First-principles data

Calculations on tetragonal AlTa4W5 (P4/mmm, tetragonal) with r²SCAN+rVV10 yield a volume per atom of 16.4 Å³/atom.
With r²SCAN+rVV10, we obtain for monoclinic cobalt phosphorus trisulfide (CoPS3) (C2/m, monoclinic) an average distance from the Co site to its 6 nearest neighbors of 2.321 Å.
With PBEsol, we obtain for rhombohedral Al3AsB4N6 (R3m, rhombohedral) ((0001) in-plane biaxial strain of +1.6%) a volume per atom of 9.2 Å³/atom.
Calculations on Ti3Ni5Al4 (Pmm2) with PBEsol yield an E_form of -0.46 eV/atom.